{"compound": "OH-terminated amorphous HfO2 (6.7 OH nm⁻²)", "system": "band of the antisymmetric Hf-O stretch of OH bonded to two Hf (mixed with the bend of OH bonded to two Hf; symmetric Hf-O stretch of OH bonded to two Hf; 2 modes per cell) at the reacting site after the step O-H* + O-HfCl3* → (O)2HfCl2* + HCl (earlier: HfCl4 binds at O-H and loses Cl as HCl), slab model with a cell area of 1.2 nm²", "method": "PBEsol", "remark": "such values missed their lab check in r2SCAN+rVV10; one small patch, and a learned potential made the glass; the product may have lower forms; less sure, as it couples to atoms that were held", "intensity-weighted average harmonic wavenumber [cm⁻¹]": 516}
{"compound": "reaction RuCp2* → Ru(Cp)* + (Cp)* on Ru(0001) precovered with 10.1 O per nm²", "system": "periodic surface cell of 1.59 square nanometres", "method": "harmonic transition-state theory on rev-vdW-DF2", "remark": "this method missed its lab check on clean surfaces' barriers; DFT didn't follow the whole path; may be too fast, as any rise to the separated fragments isn't counted", "log10(k1/s⁻¹), forward step, T = 200 °C": -9.9, "log10(k1/s⁻¹), forward step, T = 300 °C": -5.8, "log10(k1/s⁻¹), forward step, T = 400 °C": -2.9}
{"compound": "wurtzite gallium(III) nitride", "system": "Na replacing Ga (Na_Ga), charge state +1, C_3v symmetry", "method": "r²SCAN", "remark": "the ground state's spin is unsure", "mean separation of the defect's sodium atom from 4 neighbouring nitrogen atoms [Å]": 2.218, "total spin moment m_spin [Bohr magnetons]": 3}
{"compound": "clean InN(0001)-2×2 with In adatoms", "system": "reaction Al(CH3)3(g) → Al(CH3)2* + CH3* (dissociative adsorption; Al(CH3)2 goes to the In rest atom and CH3 to the In adatom) at an adatom and the nearest rest atom (bare In and bare In), 1.30 nm² cell", "method": "HSE06-D3(BJ)//r2SCAN+rVV10", "remark": "not checked against measurements", "precursor-state adsorption energy before reaction (negative = bound) [eV]": -1.52, "reaction energy relative to the separated reactants [eV]": -1.36}
{"compound": "diffusion of the pair of substitutional Cu and a vacancy on Si sites along the Σ11 (113)[1-10] symmetric tilt grain boundary in fluorite CoSi2", "method": "RPBE", "remark": "not checked against measurements", "defect formation energy at the boundary minus that of the same defect in bulk CoSi2 [eV]": -2.63}
{"compound": "S diffusion along the Cu(111)/O-terminated α-quartz SiO2(0001) coincidence interface", "system": "lattices matched 4:1 by surface cells, in-plane rotation 0°, SiO2 lattice strained to fit by 2.8% and 2.8%", "method": "r²SCAN", "remark": "this method missed its lab check; an idealized interface", "excess energy of S on a substitutional site over the most favorable S configuration there [eV]": 0.00, "E(S_Cu + V_Cu pair) − E(most stable S state there) [eV]": 0.00, "relative energy of the S interstitial or interstitialcy, referenced to the most stable S state there [eV]": 0.40}
{"compound": "the aqueous cleavage of the Si-Si bond of SiF3-SiF3 (a cluster model of silicon) by HF", "system": "3 further explicit waters, etchant at 1 mol/L, associative path", "method": "ωB97M-V/C-PCM//B3LYP-D4", "remark": "this method missed its lab check; the change with temperature is unreliable; rough, as its top isn't a saddle", "decadic logarithm of the Eyring–Polanyi rate per bond in s⁻¹ at 80 °C with etchant at 1 mol dm⁻³": 3.9}
{"compound": "reaction MoCp2Cl2* + H* → MoCp2Cl* + HCl* on Mo(110) precovered with 11.4 H per nm²", "system": "periodic surface cell of 1.75 square nanometres", "method": "harmonic transition-state theory on rev-vdW-DF2", "remark": "this method missed its lab check on clean surfaces' barriers; an adsorbed state may be short-lived; a lower path, on which other bonds change too, may exist; only an estimate, as no saddle converged; may be too fast, as any rise to the separated fragments isn't counted", "common logarithm of the rate constant of the forward reaction in s⁻¹ per site, at 200 °C and unit coverages": -20.1, "common logarithm of the rate constant of the forward reaction in s⁻¹ per site, at 300 °C and unit coverages": -14.3, "common logarithm of the rate constant of the forward reaction in s⁻¹ per site, at 400 °C and unit coverages": -10.2}
{"compound": "gaseous NClBr", "system": "name: bromochloronitrogen", "method": "G0W0@ωB97X-D3(BJ)//ωB97X-D3(BJ)", "remark": "not checked against measurements", "binding energy of occupied level 7 counted down from the HOMO, degenerate levels counted once [eV]": 12.3, "binding energy of occupied level 8 counted down from the HOMO, degenerate levels counted once [eV]": 13.9, "binding energy of occupied level 9 counted down from the HOMO, degenerate levels counted once [eV]": 14.7, "binding energy of occupied level 10 counted down from the HOMO, degenerate levels counted once [eV]": 15.2, "binding energy of occupied level 11 counted down from the HOMO, degenerate levels counted once [eV]": 16.0, "binding energy of occupied level 12 counted down from the HOMO, degenerate levels counted once [eV]": 16.3}
{"compound": "an O vacancy near the interface of amorphous Al2O3 on ZnO(11-20)", "system": "3.5 Å into the amorphous Al2O3 from interface 2, at a site bonded to 3 Al", "method": "r²SCAN", "remark": "one site in one model; a nearby site is lower; a lower state of another sort isn't counted; not converged with the cell's size; a lower structure may be missing; the same calculation in HSE06 missed its lab check", "effective correlation energy U_eff at charge state +1 [eV]": 0.16}
{"compound": "CuAu-I ordered InGaAs2", "system": "Sb replacing Ga (Sb_Ga), ordered alloy, ground-state structure in each charge state", "method": "DD-r2SCAN", "remark": "not checked against measurements", "charge-state +1 relaxation volume, Fermi level pinned to the valence band edge [Å^3]": 20.2, "relaxation volume for q = +1, EF at the CBM [Å^3]": 36.2, "linear strain dependence of the formation energy under in-plane biaxial tension on (001), defect charge +1, Fermi level pinned at the valence band edge [meV/%]": -132, "change in formation energy per unit tensile strain under uniaxial stress along [100] of the tetragonal cell, charge state +1, Fermi level at the valence band maximum [meV/%]": -65}
{"compound": "OH-terminated amorphous InGaZnO4 (6.9 OH/nm²)", "system": "reaction O-H* + Si(OEt)4 → O-Si(OEt)3* + EtOH (first ligand exchange), 1.16 nm² simulation cell", "method": "HSE06-D3(BJ)//r2SCAN+rVV10", "remark": "r2SCAN+rVV10 missed its lab check on barriers; one patch of a glass that a learned potential made", "ΔE‡ measured from the infinitely separated reactants [eV]": -0.56, "reverse barrier (largest rise from a minimum to a saddle) [eV]": 1.37}
{"compound": "Ga-Zn-O in the amorphous phase (Ga:Zn at. ratio 1:5)", "system": "O atom (bonded to 4 Zn; 3.70 Å from the defect) at interstitial H (charge -1; as a hydroxyl; nearest metals Zn at 2.3 Å, Zn at 2.3 Å, Zn at 2.4 Å, Zn at 2.4 Å and Zn at 2.5 Å)", "method": "r²SCAN", "remark": "such values missed their lab check; a learned potential made the glass; it may ionize in a larger cell; metals trap two of the electrons, and in HSE06 such forms are almost never as stable as charge +1; includes a lasting rearrangement of the glass", "C_Q(¹⁷O) [MHz]": -3.57, "asymmetry parameter of the nuclear quadrupole interaction": 0.38}
{"compound": "niobium metal (Nb)", "space_group": "Im-3m", "system": "Be impurity", "method": "PBEsol on r2SCAN geometries", "remark": "the same calculation in r2SCAN missed its lab check on differences between solutes", "equilibrium vacancy-mechanism diffusion activation energy Q, measured from its lowest-energy site [eV]": 3.40}
{"compound": "ScAl", "space_group": "Pm-3m", "system": "Ca replacing Al (Ca_Al)", "method": "r²SCAN", "Bader charge on Ca [e]": 1.08, "local magnetic moment on Ca [Bohr magnetons]": 0, "relaxation volume ΔV_rel [Å^3]": 20.2, "nearest Ca–Sc separation [Å]": 3.02, "nearest Ca–Al separation [Å]": 3.29}
{"compound": "a-InGaZnO (In:Ga:Zn = 2:1:1)", "system": "In atom (with a share of the trapped electrons; neighbours O at 2.19, 2.20 and 2.26 Å; nearest metal Zn at 2.61 Å; 2.71 Å from the defect) at interstitial H (charge -1; as a hydroxyl; nearest metals Ga at 2.4 Å, In at 2.5 Å, Ga at 2.7 Å, Zn at 2.7 Å and In at 2.7 Å)", "method": "LAK on r2SCAN geometries", "remark": "such values missed their lab check, which had only other elements; a learned potential made the glass; metals trap two of the electrons, and in HSE06 such forms are almost never as stable as charge +1; includes a lasting rearrangement of the glass", "indium-115 quadrupolar coupling C_Q [MHz]": -375, "asymmetry parameter of the nuclear quadrupole interaction": 0.15}